First-principles data

| Crystal | Space group | Case | Functional | Remark | Shortest P–C interatomic distance [Å] | P–C stretching force constant for the nearest C atom [eV/Å²] | d(P–C) for the 2nd closest C atom [Å] | P–C stretching force constant for the 2nd nearest C atom [eV/Å²] | Shortest P–Si interatomic distance [Å] | P–Si stretching force constant for the nearest Si atom [eV/Å²] |
|---|---|---|---|---|---|---|---|---|---|---|
| 4H-carborundum | P6$_{3}$mc, hexagonal | P$_{i}$ center, 4H structure, net charge +1 | PBEsol | from a small supercell, whose images affect the defect strongly | 1.76 | 17.7 | 1.83 | 12.5 | 2.03 | 25.0 |